We ran r²SCAN+rVV10 on one Al atom on free-standing graphene with a four-atom hole (one C and its three neighbours) whose 6 rim atoms each carry one H (where it lands) and found that its Bader charge of Al is 0.81 e, its local magnetic moment on the Al atom from Hirshfeld partitioning is 0.01 μB, its net spin magnetization is 1 μB and its r<sub>min</sub>(Al–C) is 2.40 angstrom.
We ran r²SCAN on r²SCAN+rVV10 geometries on a surface Al atom (bonded to 3 N, and to Cl of the adsorbate; level with the adsorbate-free surface's top heavy atom) beside intact adsorbed AlMe2Cl on bare (10-10) face of AlN (areal coverage of 1.08 per square nanometer) (remark: at best metastable, as a reacted form is lower) and found that its Bader charge on Al in the ground state is 2.38 e and its final-state partial charge on Al from Bader analysis, including the charge of the core hole is 2.62 e.
When one Al atom on free-standing pristine monolayer 1H-WSe2, at 4% biaxial tension (where it lands) is calculated with r²SCAN+rVV10, the Bader charge of Al is 0.88 e, the r<sub>min</sub>(Al–Se) is 2.71 angstrom and the r<sub>min</sub>(Al–W) is 3.35 angstrom.
We ran r²SCAN on r²SCAN+rVV10 geometries on an Al atom (in C3H7AlO; bonded to O, and to 3 O of the surface) of the adsorbed product of the step O-H* + O-AlMe(OiPr)* → (O)2Al(OiPr)* + CH4 (earlier: AlMe2(OiPr) monomer binds at O-H and loses Me as CH4) on hydroxylated α-Al<sub>2</sub>O<sub>3</sub>(0001) surface with 15.3 bridging OH groups per nm² (areal coverage of 0.73 per square nanometer) (remark: the product may have lower forms) and found that its Bader charge on Al in the ground state is 2.47 e, its final-state partial charge on Al from Bader analysis, including the charge of the core hole is 2.94 e and its extra electrons in the adsorbate's Bader volumes with the core hole relative to the ground state (overestimate of charge transfer) is 0.36.
When an Al atom (bonded to 4 O at 1.76 to 1.87 Å; bonded to the added O; 3.2 Å into the amorphous Al2O3 from the electrode's outer plane) at interstitial O (2.1 Å into the amorphous Al2O3 from the electrode's outer plane) in a stack of amorphous Al<sub>2</sub>O<sub>3</sub> capacitor with TiN(001) electrodes and 5.2 excess O atoms per nm² is calculated with DFT-r2SCAN (remark: one small model of the interface; the stack has a lower, rebuilt form; includes a wider rearrangement of the stack; atoms move off their sites), the Bader charge on Al in the ground state is 2.58 e and the screening charge (electrons gained) on the core-hole atom in bands within roughly 1 eV of E<sub>F</sub> is 0.00.
When the H-Al pair (H<sub>i</sub>–Al<sub>Zr</sub>) in HfZrO<sub>4</sub> [Pc] (polar orthorhombic phase, Hf and Zr in alternate (001) planes, charge 0, atom: Al with 6 O at 1.88 to 2.02 Å, part of the defect) is calculated with DFT-r2SCAN, the ground-state Bader charge of Al is 2.52 e.
We ran r²SCAN on r²SCAN+rVV10 geometries on an Al atom (bonded to 2 O and 2 C; one of 2 alike) of gaseous isopropoxodimethylaluminium dimer ([AlMe2(OiPr)]2) (molecule in vacuo) and found that its Bader charge on Al in the ground state is 2.35 e and its final-state partial charge on Al from Bader analysis, including the charge of the core hole is 2.56 e.
We ran DFT-r2SCAN on aluminum in place of an titanium atom in amorphous Ti<sub>38</sub>B<sub>25</sub>N<sub>37</sub> (average over sites) (remark: a learned potential made the glass) and found that its Bader charge of Al is 2.40 e, its V<sub>Bader</sub>(Al) is 4.2 Å³, its on-site magnetic moment of Al is 0.0 μB and its shortest Al–X distance (X = any atom) is 1.92 angstrom.
When an extra Al atom in amorphous SnO2 (charge +3, mean over cells' lowest sites) is calculated with DFT-r2SCAN (remark: a learned potential made the glass), the Bader charge of Al is 2.59 e and the net spin magnetization is 0 μB.
We ran r²SCAN on r²SCAN+rVV10 geometries on a surface Al atom (bonded to 6 Ni and 4 Al, and to F of the adsorbate; 0.1 Å above the adsorbate-free surface's top heavy atom) beside intact adsorbed SiMe3F on bare (110) face of NiAl (areal coverage of 1.08 per square nanometer) and found that its Bader charge on Al in the ground state is 1.69 e and its final-state partial charge on Al from Bader analysis, including the charge of the core hole is 0.23 e.
When Al on W's site in amorphous W2C (mean over sites) is calculated with DFT-r2SCAN (remark: a learned potential made the glass), the Bader charge of Al is 2.08 e, the V<sub>Bader</sub>(Al) is 5.4 Å³, the on-site magnetic moment of Al is 0.0 μB and the shortest Al–X distance (X = any atom) is 2.14 angstrom.
We ran DFT-r2SCAN on a-SiOC with 9% C and no H, with a single Al interstitial (in the +1 charge state, mean over the most stable site of each cell) (remark: the glass is a bond-switching model) and found that its Bader charge of Al is 1.79 e and its net spin magnetization is 0 μB.